DFT results

compound, case, method, remark, result
hydrogen–vacancy complex (one H in V_O) in low-density amorphous InGaZnO₄ with ρ = 4.75 g/cm³, "mean over 3 sites with 3 In around the site, Fermi level at the conduction band minimum, against ½O2 and ½H2", HSE06 hybrid DFT, a learned potential made the glass; not checked against measurements, formation energy of the defect in the +1 charge state 3.20 eV
Mo(PF)F on the (110) surface of molybdenum, -, optB88-vdW//rev-vdW-DF2, the same calculation in rev-vdW-DF2 missed its lab check, "E_f (vs. Mo(s), HF(g), PH₃(g), H₂(g)) -3.28 eV"
cyclo-[C(C(CH)(CH₃))CHCHC(CH₃)CHCH] on Ru(0001), -, RPBE//rev-vdW-DF2, the same calculation in rev-vdW-DF2 missed its lab check, "E_f (vs. CH₄(g), H₂(g)) 10.40 eV"
CHC adsorbed on the Si-terminated Mo₃Si(110) surface, -, r²SCAN+rVV10//rev-vdW-DF2, the same calculation in rev-vdW-DF2 missed its lab check, "E_f (vs. CH₄(g), H₂(g)) 3.18 eV"
CH3C adsorbed on Si-terminated hexagonal MoSi2(10-11), -, RPBE//rev-vdW-DF2, the same calculation in rev-vdW-DF2 missed its lab check, "E_f (vs. CH₄(g), H₂(g)) 2.35 eV"
Rh(CO)₃ on the (111) surface of rhodium, -, RPBE//rev-vdW-DF2, the same calculation in rev-vdW-DF2 missed its lab check, "E_f (vs. Rh(s), CH₄(g), H₂O(g), H₂(g)) 4.69 eV"
H interstitial in 1:2:1 (In:Ga:Zn) amorphous In-Ga-Zn oxide, "mean over 11 sites with 1 Ga + 1 Zn around the site, Fermi level at the conduction band minimum, against ½H2", HSE06 hybrid DFT, a learned potential made the glass; not checked against measurements, formation energy in charge state -1 (hydride configurations only for charge -1) 0.98 eV
Ta(CH3)2Cl adsorbed on Al-terminated Al3Ta(110), -, r²SCAN+rVV10//rev-vdW-DF2, the same calculation in rev-vdW-DF2 missed its lab check, "E_f (vs. Ta(s), CH₄(g), HCl(g), H₂(g)) -0.09 eV"
CF₃CO on the (111) surface of iridium, -, r²SCAN+rVV10//rev-vdW-DF2, the same calculation in rev-vdW-DF2 missed its lab check, "formation energy with H₂O(g), CH₄(g), HF(g) and H₂(g) as reference species 3.71 eV"
F_O in amorphous In-Ga-Zn-O (In:Ga:Zn = 10:1:1), "mean over sites, EF = Ec, versus ½F₂ and ½O₂", HSE06 hybrid DFT, a learned potential made the glass; not checked against measurements; some sites trap no further electrons, formation energy of the defect in the +1 charge state -1.40 eV
fluorine substituting for oxygen in amorphous gallium zinc oxide with Ga:Zn = 1:5, "threefold O site in the pristine host with Ga at 1.80 Å and Zn at 1.89 and 1.98 Å, EF = EC, ½F₂ and ½O₂ as references", HISS, "a learned potential made the glass; not checked against measurements; one site in one model; the ion has left its site, so it's more like an interstitial near a neutral vacancy", formation energy of the defect in the -1 charge state 0.91 eV
MoO(OH) adsorbed on the Si-terminated Mo₅Si₃(110) surface, -, rev-vdW-DF2, this method missed its lab check, formation energy w.r.t. Mo(s) + H₂O(g) + H₂(g) -0.98 eV